Calculations on the Sr₂PtIn₆(10-10) surface (P-3m1, no. 164) (11.2 Å film) with DFT (r2SCAN) yield an E_vac − EF of 3.07 eV.
With BEEF-vdW, we obtain for Ba_{La} (12-fold site) in La₅Cu₂Bi (I4/mcm, no. 140) (1 in 20) (remark: doubtful: the cells may differ in a second way, such as a distortion that only some of them made, so their differences needn't come from the stated change) a near-Fermi-level density of states (DOS, window half-width ≈ 0.4 eV) of 1.245 states/eV per atom.
With DFT (r2SCAN), we obtain for the Sr₃CoC₃N₃(0001) surface (P6₃/m, no. 176) (5.3 Å film) a calculated band-gap energy of 0.63 eV.
Calculations on the Be₃ZnO₄(100) surface (I-42m, no. 121) (4.0 Å film) with r2SCAN+D3(BJ)-ATM (remark: doubtful: the cells may differ in a second way, such as a distortion that only some of them made, so their differences needn't come from the stated change) yield a valence band maximum below the vacuum level of 6.73 eV.
With DFT (r2SCAN), we obtain for Ge₂Sb₄STe₇ (Pm, no. 6) (remark: doubtful) a me* of 0.25 m₀.
Calculations on neutral V_{Se} in CdZn₂SeTe₂ (C222, no. 21) (24-atom cell, from the pure elements) with DFT (PBEsol) yield a ΔEf of 3.24 eV.
Calculations on cubic Laves phase PuAl₂ with DFT (PBEsol) yield a cell length a of 7.660 angstrom. In experiments on it, a = 7.84 Å (MgCu2 type, Pu-rich).
Calculations on Pd₄Ni₄Pt (I4/mmm, no. 139) with DFT (PBEsol) yield a bulk modulus K of 217 GPa.
With DFT (PBEsol), we obtain for HfZrCSb (P-3m1, no. 164) a bulk modulus K of 149 GPa.
With hybrid DFT (HSE06), we obtain for TiSi₃C₄ (Cm, no. 8) an E_form of -0.20 eV/atom.
With PBEsol+DMFT, we obtain for In_{Mn} (site 2 of 2) in MnSb₂Te₄ (manganese antimony telluride) (P-1, no. 2) (1 in 4) (remark: not the ground state) a largest local d moment surviving at long times in the paramagnet of 4.692 μB and a largest instantaneous d-shell magnetic moment of 4.727 μB.
Calculations on a neutral O vacancy (next to 6 Ba) in Ba3CrO5 (I4/mcm) (36-atom cell) with DFT (r2SCAN) yield a mean radial displacement of the defect's first coordination shell (positive outward) of 0.120 angstrom and a maximum atomic displacement in the host lattice of 0.167 angstrom.
Calculations on the (10-10) surface of Pt5Al (P-62m) (4.1 Å film) with r2SCAN+SOC yield a calculated band-gap energy of 0.00 eV.
With DFT (PBEsol), we obtain for the (100) surface of CaPt2AlSi (P4/nmm) (12.4 Å film) a near-Fermi-level density of states (DOS, window half-width ≈ 0.2 eV) of 0.477 states/eV per atom.
Calculations on the CoCu₆(0001) surface (R-3m, no. 166) (14.4 Å film) with DFT (r2SCAN) yield a mean NN distance of 2.514 angstrom, a film thickness t from the outermost nuclear positions of 12.43 angstrom and a smallest interatomic separation of 2.514 angstrom.
With hybrid DFT (HSE06), we obtain for MgNi₂In (P6₃/mmc, no. 194) (remark: doubtful: it includes the strain energy of another functional's geometry) an E_form of -0.19 eV/atom.
Calculations on the NbRu₃(100) surface (I4/mmm, no. 139) (5.8 Å film) with r2SCAN+SOC yield an E_vac − EF of 4.55 eV.
Calculations on ZrNbV4Ir2 (Pm) with DFT (LDA) yield a near-Fermi-level density of states (DOS, window half-width ≈ 0.4 eV) of 0.881 states/eV per atom.
With DFT (r2SCAN), we obtain for CdHg₃Se₂Te₂ (R3m, no. 160) a volume of 32.3 Å3/atom.
Calculations on L12 AuCu₃ with DFT (PBEsol) yield an E_form of -0.05 eV/atom. When it is measured, the formation enthalpy is -26.8 kJ/mol (L12).
Calculations on a (11-20)-oriented surface of Hf₃N₄ (hafnium(IV) nitride) (R-3m, no. 166) (8.5 Å film) with HSE12 yield an E_vac − E_CBM of 1.90 eV.
Calculations on Rh substituting for Cu (site 2 of 2) in Cu2ZnGeTe4 (I-4) (1 in 8) with r2SCAN+SOC (remark: doubtful: it includes the strain energy of another functional's geometry) yield an energy of substitution of 0.77 eV.
Calculations on Al_{In} in In₂Ga₂PAs₃ (Amm2, no. 38) (1 in 8) with r2SCAN+rVV10 (remark: doubtful: it includes the strain energy of another functional's geometry) yield an energy of substitution of -0.60 eV.
Calculations on the LaRu₂B₂(010) surface (Fddd, no. 70) (4.5 Å film) with DFT (PBEsol) yield an E_vac − EF of 3.63 eV.